Calculated properties

formula	symmetry	theory	volumetric mass density [g/cm^3]	E_compound − E_competing phases [meV/atom]	energy of cohesion [eV/atom]	DOS at the Fermi level [per eV per atom]
Na9Li16Lu6Ir5	Pmm2, no. 25	r2SCAN	4.45	27	2.96	0.43